{"compound": "MoMnF5", "space_group": "C2/c", "system": "v_{F}^0 center (site 2 of 3), cell size N_atoms = 28", "method": "vdW-DF-C09", "calculated widest gap near the Fermi level [eV]": 0.484, "calculated gap between filled and empty levels [eV]": 0.484}